Relaxed structures from a DFT study of the ligand transfer Cl* + Sn(acac)2 → acac* + SnCl(acac), which hands acac to a top La atom (originally bonded to 8 Cl) on LaCl3(10-10)

They can include metastable forms and reference structures, such as a clean host or a free molecule. Learned potentials proposed many of the starting structures, and made any amorphous part.

A slab (C10Cl72H14La24O4Sn), relaxed in r2SCAN+rVV10 with the first 24 atoms held:
125
Lattice="14.9225 0 0 7.4612 13.1115 0 0 0 30" pbc="T T F"
Cl 4.605 1.092 6.001
Cl 12.065 1.092 6
Cl 4.604 5.463 6
Cl 12.065 5.463 6
Cl 12.065 9.834 6
Cl 19.526 9.833 6
Cl 1.692 1.092 7.38
Cl 9.152 1.092 7.381
Cl 9.153 5.463 7.381
Cl 16.614 5.463 7.381
Cl 9.153 9.833 7.381
Cl 16.614 9.833 7.381
La 3.735 3.277 7.649
La 11.196 3.277 7.649
La 11.196 7.648 7.649
La 18.657 7.647 7.649
La 11.196 12.018 7.649
La 18.657 12.018 7.649
Cl 6.613 3.278 7.957
Cl 14.074 3.277 7.956
Cl 6.613 7.648 7.957
Cl 14.074 7.648 7.956
Cl 14.074 12.018 7.957
Cl 21.535 12.018 7.956
Cl 4.501 1.093 9.486
Cl 11.957 1.091 9.478
Cl 4.498 5.455 9.486
Cl 11.958 5.465 9.486
Cl 11.959 9.84 9.485
Cl 19.418 9.832 9.485
La 7.434 1.092 9.78
La 14.885 1.091 9.769
La 7.432 5.454 9.77
La 14.884 5.461 9.764
La 7.423 9.835 9.764
La 14.893 9.843 9.768
Cl 1.928 3.273 9.971
Cl 9.404 3.275 9.97
Cl 9.394 7.65 9.969
Cl 16.856 7.647 9.969
Cl 9.39 12.022 9.972
Cl 16.864 12.021 9.97
Cl 6.31 3.266 11.4
Cl 13.72 3.264 11.383
Cl 6.281 7.635 11.368
Cl 13.746 7.666 11.368
Cl 13.767 12.027 11.397
Cl 21.187 12.028 11.384
Cl 1.136 1.093 12.482
Cl 8.66 1.088 12.491
Cl 16.078 5.448 12.455
Cl 8.643 5.459 12.471
Cl 8.622 9.844 12.458
Cl 16.109 9.843 12.474
Cl 12.964 5.505 13.826
Cl 20.426 9.801 13.838
Cl 5.543 1.094 13.909
Cl 5.526 5.432 13.874
Cl 12.987 9.86 13.879
Cl 12.965 1.081 13.998
La 7.539 3.263 14.121
La 14.897 3.28 14.078
La 7.473 7.648 14.054
La 14.944 7.656 14.051
La 7.449 12.008 14.081
La 14.991 12.03 14.118
Cl 17.874 7.615 14.341
Cl 10.422 7.685 14.342
Cl 2.935 3.258 14.369
Cl 10.419 3.273 14.446
Cl 10.398 12.035 14.369
Cl 17.887 12.015 14.462
Cl 0.812 1.1 15.916
Cl 8.282 5.528 15.878
Cl 15.764 5.468 15.863
Cl 8.31 9.815 15.882
Cl 15.741 9.794 15.9
Cl 8.321 1.067 15.954
La 3.706 1.092 16.186
La 3.72 5.446 16.169
La 11.177 5.522 16.16
La 18.619 9.786 16.182
La 11.177 9.851 16.18
La 11.279 1.052 16.502
Cl 5.751 3.277 16.501
Cl 13.181 3.439 16.452
Cl 5.743 7.635 16.464
Cl 13.222 7.664 16.459
Cl 20.695 11.845 16.468
Cl 13.204 12.017 16.496
Cl 10.056 3.433 17.796
Cl 2.814 3.268 17.873
Cl 17.748 7.566 17.864
Cl 10.323 7.689 17.874
Cl 10.282 12.033 17.866
Cl 17.764 11.815 17.953
O 12.536 1.168 18.41
H 14.874 4.369 18.463
H 7.313 12.761 18.55
H 14.105 5.932 18.707
H 15.072 1.319 18.97
C 14.536 5.076 19.226
C 14.582 0.405 19.315
C 13.114 0.659 19.423
O 12.298 4.478 19.677
H 15.409 5.387 19.799
C 13.512 4.41 20.085
H 0.097 0.084 20.258
O 10.492 1.618 20.268
C 12.428 0.312 20.597
Sn 10.472 3.732 20.601
C 11.138 0.717 20.922
C 13.939 3.749 21.244
H 20.41 12.787 21.3
H 15.006 3.716 21.417
H 16.944 12.829 21.767
C 10.438 0.125 22.103
O 11.835 3.215 22.205
C 13.116 3.185 22.215
H 18.477 12.45 22.585
H 10.217 0.916 22.824
C 13.722 2.512 23.408
H 14.809 2.497 23.372
H 13.344 1.489 23.464
H 13.393 3.024 24.314

A slab (C10Cl72H14La24O4Sn), relaxed in r2SCAN+rVV10 with the first 24 atoms held:
125
Lattice="14.9225 0 0 7.4612 13.1115 0 0 0 30" pbc="T T F"
Cl 4.605 1.092 6.001
Cl 12.065 1.092 6
Cl 4.604 5.463 6
Cl 12.065 5.463 6
Cl 12.065 9.834 6
Cl 19.526 9.833 6
Cl 1.692 1.092 7.38
Cl 9.152 1.092 7.381
Cl 9.153 5.463 7.381
Cl 16.614 5.463 7.381
Cl 9.153 9.833 7.381
Cl 16.614 9.833 7.381
La 3.735 3.277 7.649
La 11.196 3.277 7.649
La 11.196 7.648 7.649
La 18.657 7.647 7.649
La 11.196 12.018 7.649
La 18.657 12.018 7.649
Cl 6.613 3.278 7.957
Cl 14.074 3.277 7.956
Cl 6.613 7.648 7.957
Cl 14.074 7.648 7.956
Cl 14.074 12.018 7.957
Cl 21.535 12.018 7.956
Cl 4.494 1.092 9.476
Cl 11.964 1.092 9.486
Cl 4.496 5.464 9.486
Cl 11.961 5.456 9.486
Cl 11.956 9.831 9.485
Cl 19.422 9.839 9.486
La 7.421 1.09 9.768
La 14.897 1.092 9.78
La 7.423 5.457 9.763
La 14.894 5.456 9.77
La 7.433 9.841 9.769
La 14.884 9.839 9.767
Cl 1.942 3.275 9.97
Cl 9.39 3.272 9.969
Cl 9.394 7.644 9.968
Cl 16.855 7.653 9.97
Cl 9.404 12.022 9.969
Cl 16.853 12.022 9.969
Cl 6.261 3.259 11.383
Cl 13.775 3.267 11.398
Cl 13.744 7.641 11.374
Cl 6.284 7.658 11.37
Cl 13.723 12.034 11.387
Cl 21.235 12.028 11.398
Cl 1.206 1.09 12.5
Cl 8.598 1.086 12.471
Cl 8.618 5.439 12.453
Cl 16.119 5.459 12.468
Cl 8.659 9.84 12.466
Cl 16.072 9.86 12.46
Cl 5.51 5.468 13.84
Cl 13.035 1.091 13.907
Cl 13.001 5.437 13.862
Cl 12.966 9.831 13.855
Cl 20.461 9.861 13.868
Cl 5.501 1.086 14.023
La 7.486 7.641 14.046
La 7.449 3.265 14.079
La 15.008 3.277 14.114
La 14.944 7.658 14.054
La 7.545 12.017 14.115
La 14.901 12.027 14.1
Cl 10.416 3.259 14.341
Cl 10.421 7.601 14.322
Cl 17.88 7.704 14.324
Cl 17.874 12.033 14.349
Cl 2.965 3.243 14.471
Cl 10.426 12.048 14.485
Cl 8.319 1.093 15.872
Cl 8.293 5.453 15.878
Cl 15.751 5.528 15.868
Cl 8.291 9.765 15.866
Cl 15.756 9.84 15.884
Cl 0.87 1.093 16.005
La 3.713 5.525 16.148
La 11.197 1.087 16.167
La 11.18 5.441 16.151
La 11.175 9.771 16.17
La 18.639 9.862 16.168
Cl 5.764 7.67 16.441
Cl 5.759 3.347 16.507
Cl 13.229 3.285 16.491
Cl 13.216 7.628 16.454
Cl 13.21 11.949 16.55
Cl 20.695 12.011 16.492
La 3.744 1.084 16.565
Cl 10.289 3.256 17.828
Cl 17.787 7.721 17.849
Cl 17.761 12.053 17.848
Cl 2.772 3.599 17.88
Cl 10.301 7.554 17.851
Cl 10.202 11.692 17.9
H 1.749 1.117 18.751
H 5.862 6.019 18.794
O 4.333 1.057 18.936
Sn 6.962 1.466 19.273
O 5.956 3.291 19.74
C 2.075 1.127 19.787
H 4.583 5.334 19.822
C 5.633 5.618 19.789
C 3.562 0.969 19.958
C 6.502 4.418 20.015
H 1.769 2.083 20.219
H 1.553 0.329 20.315
O 8.498 2.324 20.548
C 7.807 4.596 20.476
H 5.835 6.419 20.499
H 8.128 5.609 20.672
C 8.705 3.561 20.771
H 10.816 3.393 20.88
O 6.362 0.59 21.108
C 3.983 0.719 21.268
C 10.012 3.884 21.428
H 10.197 4.955 21.482
C 5.27 0.492 21.757
H 3.186 0.633 21.993
H 10.009 3.469 22.439
C 5.439 0.066 23.186
H 13.334 12.175 23.201
H 4.503 0.06 23.739
H 6.157 0.728 23.674

A slab (C10Cl72H14La24O4Sn), relaxed in r2SCAN+rVV10 with the first 24 atoms held:
125
Lattice="14.9225 0 0 7.4612 13.1115 0 0 0 30" pbc="T T F"
Cl 4.605 1.092 6.001
Cl 12.065 1.092 6
Cl 4.604 5.463 6
Cl 12.065 5.463 6
Cl 12.065 9.834 6
Cl 19.526 9.833 6
Cl 1.692 1.092 7.38
Cl 9.152 1.092 7.381
Cl 9.153 5.463 7.381
Cl 16.614 5.463 7.381
Cl 9.153 9.833 7.381
Cl 16.614 9.833 7.381
La 3.735 3.277 7.649
La 11.196 3.277 7.649
La 11.196 7.648 7.649
La 18.657 7.647 7.649
La 11.196 12.018 7.649
La 18.657 12.018 7.649
Cl 6.613 3.278 7.957
Cl 14.074 3.277 7.956
Cl 6.613 7.648 7.957
Cl 14.074 7.648 7.956
Cl 14.074 12.018 7.957
Cl 21.535 12.018 7.956
Cl 4.501 1.093 9.485
Cl 11.957 1.092 9.478
Cl 4.498 5.457 9.485
Cl 11.957 5.462 9.485
Cl 11.959 9.84 9.486
Cl 19.419 9.832 9.486
La 7.434 1.094 9.777
La 14.885 1.091 9.772
La 7.432 5.456 9.769
La 14.884 5.457 9.764
La 7.424 9.838 9.767
La 14.892 9.84 9.768
Cl 1.929 3.27 9.973
Cl 9.403 3.277 9.968
Cl 16.854 7.642 9.968
Cl 9.395 7.652 9.97
Cl 9.391 12.024 9.973
Cl 16.864 12.021 9.969
Cl 6.306 3.271 11.394
Cl 13.726 3.258 11.389
Cl 6.288 7.637 11.37
Cl 13.74 7.652 11.366
Cl 13.769 12.03 11.394
Cl 21.19 12.036 11.39
Cl 1.138 1.088 12.497
Cl 8.661 1.101 12.481
Cl 16.079 5.438 12.457
Cl 8.65 5.459 12.471
Cl 16.103 9.832 12.46
Cl 8.623 9.856 12.464
Cl 12.965 5.475 13.846
Cl 20.434 9.812 13.822
Cl 5.555 1.093 13.904
Cl 5.531 5.442 13.867
Cl 12.986 9.858 13.86
Cl 12.975 1.093 14.023
La 14.931 7.638 14.048
La 7.538 3.27 14.111
La 14.915 3.277 14.089
La 7.483 7.652 14.055
La 7.445 12.015 14.099
La 15.006 12.03 14.103
Cl 17.874 7.606 14.311
Cl 10.414 7.68 14.338
Cl 2.944 3.249 14.372
Cl 10.404 12.046 14.378
Cl 17.886 12.042 14.41
Cl 10.424 3.269 14.457
Cl 8.275 5.514 15.89
Cl 15.767 5.461 15.881
Cl 8.309 9.837 15.888
Cl 15.731 9.769 15.858
Cl 0.833 1.086 15.958
Cl 8.339 1.106 15.959
La 18.606 9.795 16.12
La 3.742 1.088 16.196
La 3.726 5.46 16.159
La 11.148 5.506 16.177
La 11.2 9.847 16.165
Cl 5.755 7.657 16.448
La 11.255 1.109 16.522
Cl 5.769 3.281 16.484
Cl 13.201 3.4 16.476
Cl 13.212 7.649 16.456
Cl 20.645 11.874 16.482
Cl 13.249 12.018 16.477
Cl 17.771 7.603 17.835
Cl 17.589 11.814 17.803
Cl 2.875 3.288 17.858
Cl 10.238 3.491 17.921
Cl 10.301 7.725 17.858
Cl 10.36 12.005 17.875
O 12.3 1.042 18.683
H 7.428 10.302 18.774
O 7.374 12.937 19.1
Sn 14.828 1.968 19.27
C 21.543 12.054 19.624
C 11.984 0.262 19.666
H 9.939 0.918 19.728
C 7.233 10.698 19.775
C 20.231 12.295 20.061
O 1.731 1.446 20.327
H 6.589 10.005 20.314
H 8.203 10.78 20.27
C 10.726 0.585 20.404
H 19.779 11.567 20.721
H 10.821 12.518 20.785
H 17.833 12.86 21.002
H 10.956 1.428 21.066
O 13.978 1.781 21.241
C 1.814 0.719 21.368
C 3.154 0.097 21.608
H 3.922 0.871 21.57
C 14.42 1.065 22.207
C 0.768 0.49 22.275
H 10.671 12.676 22.555
H 12.596 0.288 22.948
H 8.449 12.993 23.14
C 13.449 0.857 23.328
H 13.067 1.825 23.655
H 13.888 0.329 24.171

A slab (C5Cl71H7La24O2), relaxed in r2SCAN+rVV10 with the first 24 atoms held:
109
Lattice="14.9225 0 0 7.4612 13.1115 0 0 0 30" pbc="T T F"
Cl 4.605 1.092 6.001
Cl 12.065 1.092 6
Cl 4.604 5.463 6
Cl 12.065 5.463 6
Cl 12.065 9.834 6
Cl 19.526 9.833 6
Cl 1.692 1.092 7.38
Cl 9.152 1.092 7.381
Cl 9.153 5.463 7.381
Cl 16.614 5.463 7.381
Cl 9.153 9.833 7.381
Cl 16.614 9.833 7.381
La 3.735 3.277 7.649
La 11.196 3.277 7.649
La 11.196 7.648 7.649
La 18.657 7.647 7.649
La 11.196 12.018 7.649
La 18.657 12.018 7.649
Cl 6.613 3.278 7.957
Cl 14.074 3.277 7.956
Cl 6.613 7.648 7.957
Cl 14.074 7.648 7.956
Cl 14.074 12.018 7.957
Cl 21.535 12.018 7.956
Cl 4.499 1.09 9.484
Cl 11.958 1.092 9.48
Cl 4.497 5.46 9.485
Cl 11.957 5.462 9.485
Cl 11.96 9.838 9.485
Cl 19.419 9.834 9.484
La 7.431 1.089 9.774
La 14.889 1.091 9.773
La 7.428 5.46 9.764
La 14.887 5.46 9.766
La 7.426 9.839 9.769
La 14.891 9.839 9.77
Cl 1.934 3.274 9.97
Cl 9.397 3.274 9.971
Cl 16.856 7.648 9.969
Cl 9.394 7.651 9.969
Cl 9.395 12.02 9.972
Cl 16.861 12.021 9.971
Cl 6.289 3.267 11.385
Cl 13.742 3.267 11.384
Cl 6.281 7.645 11.373
Cl 13.745 7.656 11.373
Cl 13.762 12.027 11.398
Cl 21.2 12.029 11.39
Cl 1.158 1.087 12.485
Cl 8.644 1.09 12.488
Cl 8.633 5.461 12.46
Cl 16.093 5.453 12.459
Cl 8.626 9.845 12.469
Cl 16.096 9.84 12.469
Cl 12.975 5.473 13.834
Cl 5.54 1.086 13.914
Cl 5.524 5.448 13.869
Cl 20.439 9.823 13.858
Cl 12.982 9.851 13.879
Cl 12.986 1.105 13.954
La 7.504 3.268 14.078
La 14.94 3.281 14.087
La 14.947 7.648 14.061
La 7.478 7.654 14.059
La 7.461 12.019 14.107
La 14.983 12.022 14.119
Cl 17.882 7.635 14.343
Cl 10.415 7.651 14.349
Cl 2.957 3.261 14.371
Cl 10.423 3.275 14.376
Cl 10.409 12.024 14.381
Cl 17.87 12.026 14.412
Cl 0.829 1.098 15.927
Cl 8.3 5.467 15.869
Cl 15.773 5.477 15.879
Cl 8.313 9.813 15.895
Cl 15.74 9.789 15.886
Cl 8.327 1.145 15.974
La 11.175 5.438 16.142
La 3.706 1.086 16.208
La 3.716 5.466 16.178
La 11.186 9.827 16.183
La 18.629 9.824 16.185
La 11.234 1.142 16.368
Cl 5.767 3.29 16.485
Cl 13.242 3.404 16.483
Cl 5.768 7.632 16.46
Cl 13.207 7.63 16.45
Cl 20.68 11.94 16.487
Cl 13.228 12.018 16.491
O 10.411 3.414 17.518
Cl 2.856 3.279 17.86
Cl 10.313 7.614 17.853
Cl 17.781 7.614 17.855
Cl 17.679 11.853 17.865
Cl 10.317 12 17.86
H 7.922 4.093 18.368
O 12.007 1.304 18.525
C 9.863 3.312 18.691
H 9.097 5.31 18.825
C 8.777 4.284 19.023
C 11.315 1.479 19.575
C 10.224 2.366 19.648
H 8.461 4.203 20.059
H 9.686 2.398 20.584
H 18.873 12.753 20.582
C 11.707 0.678 20.772
H 12.793 0.686 20.871
H 11.236 1.023 21.688

A slab (C10Cl72H14La24O4Sn), relaxed in r2SCAN+rVV10 with the first 24 atoms held:
125
Lattice="14.9225 0 0 7.4612 13.1115 0 0 0 30" pbc="T T F"
Cl 4.605 1.092 6.001
Cl 12.065 1.092 6
Cl 4.604 5.463 6
Cl 12.065 5.463 6
Cl 12.065 9.834 6
Cl 19.526 9.833 6
Cl 1.692 1.092 7.38
Cl 9.152 1.092 7.381
Cl 9.153 5.463 7.381
Cl 16.614 5.463 7.381
Cl 9.153 9.833 7.381
Cl 16.614 9.833 7.381
La 3.735 3.277 7.649
La 11.196 3.277 7.649
La 11.196 7.648 7.649
La 18.657 7.647 7.649
La 11.196 12.018 7.649
La 18.657 12.018 7.649
Cl 6.613 3.278 7.957
Cl 14.074 3.277 7.956
Cl 6.613 7.648 7.957
Cl 14.074 7.648 7.956
Cl 14.074 12.018 7.957
Cl 21.535 12.018 7.956
Cl 4.5 1.095 9.485
Cl 11.958 1.091 9.482
Cl 4.499 5.46 9.485
Cl 11.955 5.462 9.481
Cl 11.959 9.839 9.485
Cl 19.42 9.829 9.485
La 7.433 1.096 9.772
La 14.887 1.092 9.772
La 7.432 5.46 9.771
La 14.884 5.46 9.767
La 7.429 9.833 9.77
La 14.887 9.835 9.767
Cl 1.93 3.277 9.972
Cl 9.4 3.276 9.97
Cl 9.399 7.649 9.969
Cl 16.852 7.644 9.969
Cl 9.394 12.021 9.971
Cl 16.858 12.021 9.97
Cl 6.303 3.277 11.392
Cl 13.728 3.277 11.385
Cl 6.295 7.638 11.382
Cl 13.728 7.646 11.374
Cl 13.757 12.035 11.388
Cl 21.202 12.017 11.38
Cl 1.154 1.095 12.475
Cl 8.654 1.098 12.484
Cl 8.65 5.465 12.475
Cl 16.067 5.456 12.469
Cl 8.641 9.836 12.471
Cl 16.083 9.826 12.457
Cl 20.446 9.801 13.845
Cl 5.539 1.112 13.902
Cl 12.976 1.077 13.915
Cl 5.541 5.451 13.893
Cl 12.955 5.478 13.913
Cl 12.967 9.863 13.858
La 7.53 3.277 14.098
La 14.913 3.277 14.086
La 7.507 7.647 14.08
La 14.909 7.643 14.066
La 7.457 12.019 14.087
La 14.974 12.03 14.084
Cl 17.867 7.618 14.347
Cl 2.943 3.282 14.373
Cl 10.431 3.288 14.416
Cl 10.415 7.637 14.432
Cl 10.412 12.044 14.367
Cl 17.867 12.01 14.392
Cl 15.75 9.795 15.838
Cl 0.831 1.087 15.913
Cl 8.316 5.462 15.913
Cl 15.743 5.482 15.902
Cl 8.3 9.851 15.887
Cl 8.31 1.112 15.959
La 3.701 1.107 16.192
La 3.696 5.469 16.178
La 18.64 9.815 16.158
La 11.179 9.87 16.175
La 11.221 1.113 16.34
La 11.213 5.403 16.321
Cl 5.756 3.292 16.497
Cl 13.25 3.295 16.453
Cl 5.756 7.631 16.481
Cl 13.177 7.718 16.479
Cl 20.67 11.928 16.473
Cl 13.227 12.035 16.468
O 10.337 3.255 17.496
Cl 2.841 3.292 17.871
Cl 17.752 7.634 17.876
Cl 10.148 7.765 17.88
Cl 17.666 11.796 17.875
Cl 10.33 12.042 17.878
H 14.403 9.865 18.134
H 7.892 3.975 18.38
O 12.014 1.232 18.507
C 9.835 3.182 18.689
H 9.081 5.183 18.817
C 8.755 4.16 19.026
Cl 12.326 5.329 18.985
C 14.589 9.925 19.208
H 15.663 10 19.364
C 11.359 1.423 19.573
H 14.095 10.831 19.564
C 10.241 2.275 19.663
O 12.704 8.663 19.793
C 13.989 8.739 19.877
H 8.45 4.09 20.067
H 15.878 7.953 20.406
C 14.813 7.82 20.529
H 9.738 2.328 20.618
Sn 11.446 7.142 20.552
H 19.042 12.736 20.639
C 11.83 0.681 20.782
H 12.916 0.747 20.842
C 14.385 6.793 21.371
H 15.299 4.901 21.472
H 11.374 1.036 21.703
O 13.163 6.573 21.696
H 16.406 6.224 21.875
C 15.385 5.865 21.981
H 15.145 5.699 23.031

A slab (C10Cl72H14La24O4Sn), relaxed in r2SCAN+rVV10 with the first 24 atoms held:
125
Lattice="14.9225 0 0 7.4612 13.1115 0 0 0 30" pbc="T T F"
Cl 4.605 1.092 6.001
Cl 12.065 1.092 6
Cl 4.604 5.463 6
Cl 12.065 5.463 6
Cl 12.065 9.834 6
Cl 19.526 9.833 6
Cl 1.692 1.092 7.38
Cl 9.152 1.092 7.381
Cl 9.153 5.463 7.381
Cl 16.614 5.463 7.381
Cl 9.153 9.833 7.381
Cl 16.614 9.833 7.381
La 3.735 3.277 7.649
La 11.196 3.277 7.649
La 11.196 7.648 7.649
La 18.657 7.647 7.649
La 11.196 12.018 7.649
La 18.657 12.018 7.649
Cl 6.613 3.278 7.957
Cl 14.074 3.277 7.956
Cl 6.613 7.648 7.957
Cl 14.074 7.648 7.956
Cl 14.074 12.018 7.957
Cl 21.535 12.018 7.956
Cl 4.5 1.094 9.485
Cl 11.957 1.092 9.482
Cl 4.499 5.459 9.486
Cl 11.955 5.462 9.481
Cl 11.959 9.838 9.486
Cl 19.42 9.83 9.485
La 7.433 1.093 9.772
La 14.886 1.094 9.771
La 7.432 5.46 9.768
La 14.884 5.461 9.767
La 7.429 9.834 9.769
La 14.888 9.835 9.769
Cl 1.93 3.278 9.972
Cl 9.4 3.275 9.969
Cl 9.399 7.649 9.967
Cl 16.853 7.644 9.97
Cl 9.394 12.022 9.97
Cl 16.859 12.019 9.97
Cl 6.302 3.272 11.392
Cl 13.726 3.279 11.386
Cl 6.297 7.638 11.38
Cl 13.731 7.646 11.377
Cl 13.76 12.032 11.392
Cl 21.201 12.02 11.379
Cl 1.154 1.096 12.474
Cl 8.657 1.095 12.487
Cl 8.652 5.461 12.466
Cl 16.069 5.456 12.469
Cl 8.641 9.84 12.466
Cl 16.086 9.828 12.46
Cl 20.447 9.806 13.84
Cl 5.546 1.101 13.904
Cl 12.975 1.081 13.918
Cl 5.544 5.45 13.884
Cl 12.962 5.485 13.925
Cl 12.975 9.857 13.865
La 7.537 3.277 14.091
La 14.912 3.278 14.085
La 7.512 7.647 14.073
La 14.919 7.643 14.07
La 7.458 12.021 14.084
La 14.978 12.025 14.093
Cl 17.873 7.619 14.339
Cl 2.946 3.279 14.363
Cl 10.435 3.298 14.426
Cl 10.428 7.631 14.393
Cl 10.413 12.039 14.369
Cl 17.869 12.016 14.396
Cl 15.753 9.797 15.843
Cl 0.834 1.09 15.91
Cl 8.317 5.461 15.896
Cl 15.754 5.479 15.904
Cl 8.295 9.852 15.877
Cl 8.314 1.113 15.967
La 3.705 1.108 16.177
La 3.707 5.467 16.169
La 11.17 9.833 16.168
La 18.647 9.815 16.151
La 11.222 1.124 16.345
La 11.212 5.43 16.336
Cl 5.762 3.29 16.488
Cl 13.249 3.301 16.456
Cl 5.768 7.631 16.469
Cl 13.199 7.717 16.51
Cl 20.672 11.936 16.475
Cl 13.222 12.019 16.492
O 10.342 3.294 17.51
Cl 10.157 7.729 17.81
Cl 2.851 3.283 17.861
Cl 17.771 7.628 17.858
Cl 17.67 11.79 17.875
Cl 10.307 12.048 17.867
H 7.92 4.104 18.333
O 11.984 1.248 18.522
H 15.433 9.216 18.543
C 9.811 3.207 18.688
H 14.55 10.749 18.777
H 9.142 5.225 18.907
C 8.755 4.208 19.03
Cl 12.351 5.265 19.073
C 14.891 9.835 19.258
C 11.294 1.414 19.571
C 10.175 2.264 19.646
H 12.35 10.578 19.571
C 13.785 9.039 19.853
H 8.396 4.091 20.05
C 12.496 9.575 19.952
H 15.606 10.09 20.046
H 9.329 9.129 20.247
O 14.135 7.878 20.283
H 10.151 10.704 20.284
H 9.644 2.297 20.587
C 11.406 8.978 20.594
H 19.022 12.699 20.581
C 10.116 9.714 20.729
C 11.733 0.65 20.779
H 12.808 0.781 20.911
O 11.415 7.812 21.138
Sn 12.976 6.405 21.212
H 11.202 0.942 21.682
H 9.862 9.786 21.788

A slab (C5Cl71H7La24O2), relaxed in r2SCAN+rVV10 with the first 24 atoms held:
109
Lattice="14.9225 0 0 7.4612 13.1115 0 0 0 30" pbc="T T F"
Cl 4.605 1.092 6.001
Cl 12.065 1.092 6
Cl 4.604 5.463 6
Cl 12.065 5.463 6
Cl 12.065 9.834 6
Cl 19.526 9.833 6
Cl 1.692 1.092 7.38
Cl 9.152 1.092 7.381
Cl 9.153 5.463 7.381
Cl 16.614 5.463 7.381
Cl 9.153 9.833 7.381
Cl 16.614 9.833 7.381
La 3.735 3.277 7.649
La 11.196 3.277 7.649
La 11.196 7.648 7.649
La 18.657 7.647 7.649
La 11.196 12.018 7.649
La 18.657 12.018 7.649
Cl 6.613 3.278 7.957
Cl 14.074 3.277 7.956
Cl 6.613 7.648 7.957
Cl 14.074 7.648 7.956
Cl 14.074 12.018 7.957
Cl 21.535 12.018 7.956
Cl 4.5 1.09 9.484
Cl 11.958 1.093 9.48
Cl 4.498 5.46 9.485
Cl 11.958 5.462 9.486
Cl 11.959 9.837 9.484
Cl 19.42 9.834 9.485
La 7.431 1.088 9.773
La 14.888 1.091 9.774
La 7.429 5.46 9.764
La 14.888 5.46 9.766
La 7.426 9.839 9.77
La 14.891 9.839 9.77
Cl 1.935 3.273 9.969
Cl 9.397 3.274 9.97
Cl 16.857 7.648 9.968
Cl 9.395 7.651 9.968
Cl 9.395 12.021 9.971
Cl 16.862 12.02 9.97
Cl 6.289 3.267 11.385
Cl 13.742 3.267 11.384
Cl 6.282 7.645 11.373
Cl 13.746 7.656 11.373
Cl 13.763 12.025 11.397
Cl 21.2 12.029 11.391
Cl 1.158 1.087 12.485
Cl 8.645 1.088 12.486
Cl 8.633 5.461 12.458
Cl 16.095 5.454 12.457
Cl 8.628 9.844 12.468
Cl 16.098 9.84 12.469
Cl 12.978 5.474 13.832
Cl 5.541 1.086 13.912
Cl 5.526 5.447 13.869
Cl 20.443 9.821 13.859
Cl 12.984 9.851 13.879
Cl 12.989 1.104 13.957
La 7.506 3.267 14.077
La 14.943 3.281 14.087
La 14.95 7.649 14.062
La 7.481 7.653 14.059
La 7.462 12.017 14.109
La 14.985 12.022 14.119
Cl 17.884 7.636 14.344
Cl 10.419 7.65 14.348
Cl 2.958 3.261 14.369
Cl 10.427 3.274 14.371
Cl 10.409 12.024 14.38
Cl 17.874 12.025 14.412
Cl 0.831 1.098 15.928
Cl 8.302 5.465 15.868
Cl 15.776 5.478 15.879
Cl 8.317 9.81 15.895
Cl 15.743 9.791 15.887
Cl 8.329 1.144 15.972
La 11.179 5.437 16.139
La 3.708 1.086 16.207
La 3.718 5.466 16.179
La 11.188 9.826 16.183
La 18.633 9.825 16.188
La 11.237 1.142 16.368
Cl 13.21 7.632 16.448
Cl 5.767 3.289 16.484
Cl 13.247 3.409 16.482
Cl 5.771 7.629 16.46
Cl 20.686 11.935 16.488
Cl 13.23 12.018 16.49
O 10.415 3.399 17.513
Cl 2.857 3.278 17.859
Cl 10.319 7.611 17.852
Cl 17.783 7.614 17.855
Cl 17.687 11.858 17.867
Cl 10.315 11.999 17.859
H 7.933 4.063 18.368
O 12.032 1.305 18.519
C 9.882 3.307 18.694
H 9.092 5.297 18.819
C 8.785 4.267 19.022
C 11.368 1.504 19.582
C 10.271 2.384 19.662
H 8.469 4.188 20.059
H 9.752 2.43 20.609
H 19.007 12.8 20.625
C 11.803 0.739 20.789
H 12.888 0.791 20.873
H 11.332 1.087 21.705
